DFT results

A silicon–nitrogen divacancy in beta-N₄Si₃ [#176] (charge +1, spin 1, on the N site with 3 Si at a mean 1.73 Å, about C1 symmetry, nucleus: Si with 4 N at 1.69 to 1.74 Å, 1.69 Å from the atom with the most spin) was studied in r2SCAN on HSE06 geometries (remark: the isotropic part lacks core polarization), where its ²⁹Si a_iso equals 13.0 MHz and its anisotropic HF interaction constant b for ²⁹Si (defined by A∥ = a + 2b) equals -1.26 MHz.
the reaction Si2H6* → 2 SiH3* on Si-terminated Mo5Si3(110) was studied in RPBE//rev-vdW-DF2 (remark: it probably has a faster way to split; a reactant or product has no intact minimum), where its transition-state energy relative to the gas-phase reactant equals 0.08 eV.
a single gas-phase pair of neutral Mo and W atoms (lowest electronic state found, classical scattering by the repulsive part of the potential, by centre-of-mass energy) was studied in scalar-relativistic r2SCAN (remark: not checked against measurements), where its diffusion cross section at 100 eV equals 4.63 Å², its diffusion cross section at 300 eV equals 3.18 Å², its diffusion cross section at 1000 eV equals 1.91 Å² and its diffusion cross section at 3000 eV equals 1.07 Å².
the gas-phase reaction TiF3Cl → TiF2Cl + F was studied in a collision-limit estimate on CCSD(T)//PBE0-D3(BJ) (remark: not checked against measurements), where its log10(k∞,max/s⁻¹) at 200 °C equals -41.9, its log10(k∞,max/s⁻¹) at 300 °C equals -31.5 and its log10(k∞,max/s⁻¹) at 400 °C equals -24.3.
HfCl4 adsorbed on hydroxylated wurtzite ZnO(10-10), with 3.0 terminal OH, 3.0 bridging OH and 3.0 H2O per nm² (coverage 0.75 per nm², intact) was studied in rev-vdW-DF2//r2SCAN+rVV10 (remark: not checked against measurements; a bond of the surface opens), where its adsorption energy E_ads (negative = exothermic) equals -1.70 eV.
gaseous Zr(SiCl3)Cl3 (name: trichloro(trichlorosilyl)zirconium) was studied in binary-encounter-Bethe (BEB) theory on Hartree-Fock orbitals with an ωB97M-V threshold (remark: not checked against measurements; Hartree-Fock's electronic state may differ from DFT's), where its electron-impact total ionization cross section (TICS) at 70 eV equals 23.6 Å², its electron-impact total ionization cross section (TICS) at 100 eV equals 22.8 Å², its electron-impact total ionization cross section (TICS) at 200 eV equals 17.7 Å², its electron-impact total ionization cross section (TICS) at 500 eV equals 10.2 Å² and its electron-impact total ionization cross section (TICS) at 1000 eV equals 6.14 Å².
GaEt3 adsorbed on bare β-Ga2O3(010) (coverage 0.73 per nm², intact) was studied in HSE06-D3//r2SCAN+rVV10 (remark: not checked against measurements; the surface is metastable, as it has a lower form; at best metastable, as a reacted form is lower in r2SCAN+rVV10), where its adsorption energy E_ads (negative = exothermic) equals -2.20 eV.
the gas-phase silylation Ti(N(CH3)2)3Cp + SiH4 → Ti(N(CH3)2)3(SiH3) + CpH was studied in PW6B95-D3(BJ)//ωB97X-D3(BJ) (remark: not checked against measurements), where its activation enthalpy at 298 K relative to the separated reactants on the singlet surface equals 228.8 kJ mol⁻¹.